First-principles data

crystal, space group, system, method, remark, result
InGaZnO4, P2/m, "Co on Ga's site, with its cations ordered, net spin 3 μB at charge +1 and 4 μB at charge 0", hybrid DFT (HSE06), the spin is unsure, (+/0) donor level above the valence band 0.44 eV; donor ionization energy (+/0) 2.58 eV
P in place of one Rh atom 4.3 Å below the Rh(111) surface, -, -, r2SCAN+rVV10 on rescaled rev-vdW-DF2 geometries, the same calculation in rev-vdW-DF2 missed its lab check on pure metals; the slab may have a lower magnetic state, "substitutional incorporation energy (P source: gaseous PH3 minus 3/2 H2, Rh sink: crystalline Rh) -0.23 eV"
Al(iPr-amd)(C2H5)2 adsorbed on Al-terminated θ-CuAl2(001), -, "iPr-amd: N,N'-diisopropylacetamidinate", RPBE//rev-vdW-DF2, the same calculation in rev-vdW-DF2 missed its lab check, "Ead (negative = bound) 1.39 eV; energy of formation from Al(s), CH4(g), NH3(g) and H2(g) 11.95 eV"
CHC* → CH* + C* on Ru/Si-terminated RuSi(110) (CsCl structure), -, -, rev-vdW-DF2, a much lower path may exist, "r‡(C–C), breaking bond 1.97 Å; magnitude of the imaginary frequency at the transition state in the rigid-slab approximation 270 cm⁻¹; q_Bader(ads) at the TS -2.40 e; ZPE(TS) − ZPE(reactant state) -0.05 eV"
the aqueous cleavage of the Ge-H bond of GeH(GeH3)2-H (a cluster model of germanium) by OH⁻, -, "1 further explicit water, etchant at 1 mol/L, an alternative to the lowest path found, direct path with no adduct", LC-ωPBE-D3(BJ)/SMD//B3LYP-D4, "this method missed its lab check; with so few waters the separated reactants lie too high, so the etchant seems too reactive; ωB97M-V's barriers for Ge and SiGe are far above those from measured etch rates", maximum Gibbs energy rise from the reactants or any minimum to a later transition state at 25 °C 117.2 kJ mol⁻¹
polar orthorhombic (Pca21) Hf0.5Zr0.5O2 with Gd on 12.5% of the cation sites and compensating vacancies on 3.12% of the O sites, -, "(001) film at 0% biaxial strain, one quasi-random Hf14Zr14Gd4O62 cell, single domain, axis 1 the long one and 3 along the polarization as counted from fluorite", DFT (r2SCAN), not checked against measurements, elastic tensor component C44 75 GPa; elastic tensor component C55 59 GPa; elastic tensor component C66 97 GPa
clean (111) surface of Cu, -, "reaction Ti(NMe2)4 → Ti(NMe2)3* + NMe2* (dissociative adsorption), 0.88 nm² supercell", transition-state theory on rev-vdW-DF2//r2SCAN+rVV10, r2SCAN+rVV10 missed its lab check on barriers; crowded by its periodic images, "lg(k/s⁻¹), adsorbed state → TS, at 100 °C 3.6; lg(k/s⁻¹), adsorbed state → TS, at 200 °C 5.5; lg(k/s⁻¹), adsorbed state → TS, at 300 °C 6.7; lg(k/s⁻¹), adsorbed state → TS, at 400 °C 7.6"
gas-phase dissociative ionization e⁻ + WCp(CO)2(NO) → WCp(CO)2⁺ + NO + 2 e⁻, -, -, PBE0-D3(BJ)//ωB97X-D3(BJ), not checked against measurements; a ground state's spin is unsure, 0 K thermochemical limit for the reaction 11.06 eV
vapor-phase NH3 addition to MoOCl3 producing Mo(NH2)(OH)Cl3, -, -, ωB97M-V//ωB97X-D3(BJ), -, "transmission coefficient κ (Eckart tunneling, highest TS, 100 °C) 5.8; transmission coefficient κ (Eckart tunneling, highest TS, 200 °C) 2.7; transmission coefficient κ (Eckart tunneling, highest TS, 300 °C) 1.9; transmission coefficient κ (Eckart tunneling, highest TS, 400 °C) 1.6"
HfSiO4, I41/amd, "vacancy of Si, charge -2, spin 1, about C2 symmetry", hybrid DFT (HSE06), this charge is never the stable one, net spin magnetization summed over all Hf sites -0.02 electrons; net spin magnetization summed over all O sites 2.00 electrons; net spin magnetization summed over all Si sites 0.02 electrons
amorphous InGaZnO_x (In/Ga/Zn molar ratio 5/1/6), -, "O atom (bonded to 3 In; to 3 In and 1 Zn without the defect; 2.25 Å from the defect) at an O vacancy (charge +2; the missing O was bonded to 4 In; nearest metals In at 1.7 Å, In at 2.1 Å, In at 2.3 Å, In at 2.5 Å and Zn at 3.2 Å)", DFT (r2SCAN), such values missed their lab check; a learned potential made the glass; includes a lasting rearrangement of the glass, C_Q (e²qQ/h) of ¹⁷O 4.61 MHz; η (EFG) 0.59
amorphous InGaZnO_x (In/Ga/Zn molar ratio 4/2/3), -, "O atom (of a hydroxyl; neighbours Zn at 1.89 Å (which has 4 O), Zn at 1.93 Å (4 O); H at 0.977 Å; 0.98 Å from the defect) at interstitial H (charge +1; as a hydroxyl; nearest metals Zn at 2.4 Å, Zn at 2.5 Å, Zn at 2.6 Å, In at 2.8 Å and In at 3.6 Å)", HSE06 on r2SCAN geometries, "such values missed their lab check; a learned potential made the glass; includes a lasting rearrangement of the glass; the sign means little, as η is near 1", C_Q (e²qQ/h) of ¹⁷O 5.84 MHz; η (EFG) 0.99
4H-SiC, "P63mc, hexagonal", "point defect Va(Si), 4H polytype, charge -1, spin 3/2, on the hexagonal site of Si, about C3v symmetry, nucleus: Si with 4 C at 1.88 to 1.89 Å, 4.74 Å from the atom with the most spin, mean of 3 alike", PBEsol on HSE06 geometries, -, atomic spin population (Voronoi partitioning) -0.001 electrons
homogeneous gas reaction ZrF4 + SiCl2 → Zr(SiCl2F)F3 (bond insertion), -, -, CCSD(T)//ωB97X-D3(BJ), the same calculation in ωB97M-V missed its lab check on transition metals' reaction enthalpies, ΔH of reaction at 298 K -58.7 kJ mol⁻¹
the gas-phase dissociative ionization e⁻ + SiH2(NsBu2) → SiH(NsBu2) + H⁺ + 2 e⁻, -, -, ωB97M-V//ωB97X-D3(BJ), not checked against measurements, 0 K thermochemical limit for the reaction 15.49 eV
adsorbed TiHBr3 on the Al-terminated γ-TiAl(110) surface, -, -, r2SCAN+rVV10//rev-vdW-DF2, the same calculation in rev-vdW-DF2 missed its lab check; the slab's lower magnetic state isn't used, "reaction energy of formation from solid titanium, gaseous HBr and gaseous H2 -6.52 eV"
amorphous Al2O3 on an amorphous SiO2 substrate, -, Al atom (bonded to 4 O at 1.68 to 1.89 Å; 1.9 Å from the defect's centre; 0.9 Å into the amorphous Al2O3 from the interface) at an O vacancy (charge +2; 1.2 Å into the amorphous Al2O3 from the interface) in a stack, hybrid DFT (HSE06), one small model of the interface; includes a wider rearrangement of the stack, ground-state Al partial charge from intrinsic atomic orbitals 1.38 e
amorphous Ga-Zn-O with Ga:Zn = 1:1, -, "Ga atom (bonded to 5 O; 2.83 Å from the defect) at an O vacancy holding one H (charge -1; as H on metal; the missing O was bonded to 2 Ga and 2 Zn; nearest metals Ga at 1.3 Å, Zn at 1.8 Å, Zn at 2.1 Å, Zn at 3.2 Å and Zn at 3.4 Å)", LAK on r2SCAN geometries, "such values missed their lab check; a learned potential made the glass; metals trap two of the electrons, and in HSE06 such forms are almost never as stable as charge +1", C_Q(⁷¹Ga) -21.8 MHz
LiNi2Si, Fm-3m, -, hybrid DFT (HSE06), "not checked against measurements; this method has a lower state, which isn't used", areal ballistic conductance for transport normal to the (001) plane 1.13 ×10¹⁵ S/m²; areal ballistic conductance for transport normal to the (110) plane 1.18 ×10¹⁵ S/m²; areal ballistic conductance for transport normal to the (111) plane 1.23 ×10¹⁵ S/m²; average Sharvin conductance per unit area over all plane orientations 1.18 ×10¹⁵ S/m²
"native oxide of molybdenum, modeled as amorphous MoO3 with 4.1 OH per nm²", -, "reaction [C2H3O2]* + HfCl4 → Cl* + [C2H3O2]HfCl3* at a full inhibitor layer of acetic acid (bound by AcOH + OH* → C2H3O2* + H2O; 4.1 per nm²), surface cell area 1.46 nm²", ωB97M-V//r2SCAN+rVV10, "not checked against measurements; a surface atom is drawn up, over an unknown barrier; in the adsorbed product the ligand only bridges to the surface; one patch of a glass that a learned potential made; other bonds change too; the reference layer relaxed to a lower form", reaction energy from the separated reactants to the adsorbed products -1.00 eV
isolated Ne⁰–Ir⁰ atom pair, -, "spin treatment: unrestricted, state: lowest found", scalar-relativistic r2SCAN, "spin-contaminated, so the true ground state's may differ", Nα − Nβ at R = 0.9 Å 1
BN(0001) surface, "P63/mmc, hexagonal", "layered hexagonal structure, 19.6 Å slab, relaxed in the 1×1 cell, cut between atomic planes 3.26 Å apart, with B and N outermost on both sides", r2SCAN+rVV10, may be a surface state, ionization potential (IP) of the highest occupied state 6.08 eV
non-crystalline Si3N4 with 4.3 surface NH2 and 4.3 surface NH per square nanometer, -, "H2 adsorbed on a full inhibitor layer of hexafluoroacetylacetone (enol) (bound by Hhfac + NH2* → C5HO2F6* + NH3; 1.7 per nm²), 1.16 nm² supercell, gas pressure 10 Pa", transition-state theory on HSE06-D3(BJ)//r2SCAN+rVV10, r2SCAN+rVV10 missed its lab check on layers' densities and losses; one patch of a glass that a learned potential made; the slab has a lower form, "log10 of the equilibrium fractional coverage of the molecular (non-dissociated) precursor state at 250 °C, ignoring its reactions -7.1"
gas-phase reaction BiI2 → BiI + I, -, -, r2SCAN-D4//PBE0-D3(BJ), not checked against measurements; spin-orbit coupling is treated only roughly, "bond dissociation enthalpy, ΔH_298 160.0 kJ mol⁻¹"